Calculated properties

Crystal  Symmetry  System  experimental value  Method  Remark  Result
tetragonal WRu<sub>2</sub>Ni  No. 123  +2% uniaxial strain parallel to [001]  -  DFT-HSE06  doubtful: differences from other cells or methods may come from unequal k-meshes, smearings or other settings  frequency of the lowest Γ-point optical mode (negative values denote imaginary frequencies) 96.54 cm⁻¹
trigonal W<sub>2</sub>Nb<sub>2</sub>CN  No. 156  -  -  PET-MAD-S 1.6 (machine-learned potential)  -  frequency of the lowest Γ-point optical mode (negative values denote imaginary frequencies) 48.16 cm⁻¹
tetragonal ordered Ba<sub>0.8</sub>Ca<sub>0.2</sub>Te  No. 139  -  -  DFT-r2SCAN  -  frequency of the lowest Γ-point optical mode (negative values denote imaginary frequencies) 27.00 cm⁻¹
trigonal CdHg<sub>5</sub>S<sub>4</sub>Te<sub>2</sub>  No. 156  +3% uniaxial strain parallel to [11-20]  -  PET-MAD-S 1.6+D3(BJ) (machine-learned potential)  -  frequency of the lowest Γ-point optical mode (negative values denote imaginary frequencies) 11.31 cm⁻¹
WPd2  Immm  -  -  DFT-r2SCAN  -  frequency of the lowest Γ-point optical mode (negative values denote imaginary frequencies) 116.5 cm⁻¹
tetragonal BaNi<sub>2</sub>Sn<sub>2</sub>O<sub>7</sub>  No. 139  -  -  rigid-ion Morse (force field)  not the ground state  frequency of the lowest Γ-point optical mode (negative values denote imaginary frequencies) 111.8 cm⁻¹
tetragonal TaNbWRu  No. 99  -  -  SevenNet-0 (machine-learned potential)  -  frequency of the lowest Γ-point optical mode (negative values denote imaginary frequencies) 82.86 cm⁻¹
rhombohedral GeSbSe<sub>3</sub>  No. 148  +1% uniaxial strain parallel to [1-100]  -  r²SCAN+D3(BJ)  -  frequency of the lowest Γ-point optical mode (negative values denote imaginary frequencies) 32.76 cm⁻¹
Mo3TiC2Ge2  P3m1  -  -  PET-OMat-S (machine-learned potential)  -  frequency of the lowest Γ-point optical mode (negative values denote imaginary frequencies) 88.19 cm⁻¹
NaBaHgBi  F-43m  -  -  PET-MAD-S 1.6 (machine-learned potential)  -  frequency of the lowest Γ-point optical mode (negative values denote imaginary frequencies) 40.45 cm⁻¹
MgAl<sub>2</sub>O<sub>4</sub> spinel  -  -1.5% uniaxial strain parallel to [111]  unstrained MgAl2O4 (Fd-3m): thermal conductivity 15 W/(m K) (ceramic); unstrained MgAl2O4 (spinel, Fd-3m): thermal conductivity 15.1 W/(m K) (ceramic), thermal conductivity 14.6 W/(m K) (300 K)  DFT-PBEsol  -  frequency of the lowest Γ-point optical mode (negative values denote imaginary frequencies) 251.7 cm⁻¹; isotropic average of the lattice thermal conductivity tensor at 300 K 36.13 W/m·K; phonon thermal conductivity κ<sub>ph</sub> in the plane normal to c at 300 K 35.57 W/m·K; phonon thermal conductivity along the c-axis at 300 K 37.23 W/m·K; orientation-averaged phonon thermal conductivity at 300 K for isotopically pure material 36.55 W/m·K
orthorhombic Y<sub>2</sub>NiGe  No. 38  -  -  PET-OMat-S (machine-learned potential)  -  frequency of the lowest Γ-point optical mode (negative values denote imaginary frequencies) 113.8 cm⁻¹